{"formula": "monoclinic RbK2TlCl4", "sg": "P2/m, No. 10", "xc": "r2SCAN", "energy of formation [eV per atom]": -1.97}
{"formula": "trigonal LaZrBiO6", "sg": "P312, No. 149", "xc": "WC", "volume [Å³ per atom]": 15.1}
{"formula": "trigonal KLuSe2", "sg": "P-3m1, No. 164", "case": "(10-10) in-plane biaxial strain of +2%", "xc": "PET-MAD-S 1.6 (machine-learned potential)", "energy relative to the unstrained cell [meV/atom]": 5.870, "mean in-plane stress, positive in tension [GPa]": 1.551}
{"formula": "Sr4TeSe3", "sg": "R-3m", "xc": "r2SCAN", "static permittivity": 10.6}
{"formula": "tetragonal AgCuAl2Te4", "sg": "I-42m, No. 121", "xc": "LDA", "volume [Å³ per atom]": 27.9}
{"formula": "trigonal Hg2Cd2S3Se", "sg": "P3m1, No. 156", "xc": "TASK", "computed band gap [eV]": 1.07}
{"formula": "β1-Cu3Al", "xc": "PBEsol+SOC", "density of states within about 0.2 eV of the Fermi level [states/eV per atom]": 0.267}
{"formula": "NaLi2GaI4", "sg": "I4/mmm", "xc": "LDA", "hole mass (harmonic mean over directions) [m_e]": 0.224, "shear modulus (Hill average) [GPa]": 12.89, "Young's modulus (Hill average) [GPa]": 32.70, "elastic constant C11 [GPa]": 54.03, "elastic constant C12 [GPa]": 8.08, "elastic constant C13 [GPa]": 8.66}
{"formula": "K5AuO2S", "sg": "P4/mmm", "xc": "r2SCAN", "lowest optical phonon at the zone centre (negative if imaginary) [cm⁻¹]": 51.57}
{"formula": "MgAuIn", "sg": "F-43m", "xc": "SOGGA", "volume [Å³ per atom]": 21.9}
{"formula": "tetragonal Pd2Au", "sg": "I4/mmm, No. 139", "xc": "r²SCAN+SOC", "density of states within about 0.2 eV of the Fermi level [states/eV per atom]": 1.227}
{"formula": "trigonal NaLiZnO2", "sg": "P3m1, No. 156", "xc": "AM05", "computed band gap [eV]": 1.78}
{"formula": "orthorhombic Co3In2B2", "sg": "Cmmm, No. 65", "xc": "r²SCAN+rVV10", "remark": "doubtful: it includes the strain energy of another functional's geometry", "energy of formation [eV per atom]": 0.04}
{"formula": "orthorhombic ScNbMoGa", "sg": "Cmm2, No. 35", "xc": "PBEsol", "remark": "doubtful: it relaxed to a cell whose proportions differ from the given one's by over 8%", "volume [Å³ per atom]": 17.1}
{"formula": "rhombohedral PtAu", "sg": "R-3m, No. 166", "xc": "TASK", "computed band gap [eV]": 0.00, "measured": "Au0.5Pt0.5 (alloy): band gap = 0 eV (metallic, no gap)"}
{"formula": "InCu", "sg": "P63/mmc", "case": "at 20 GPa", "xc": "SOGGA", "density of states within about 0.2 eV of the Fermi level [states/eV per atom]": 0.392, "mean Fermi velocity [10⁵ m/s]": 10.97}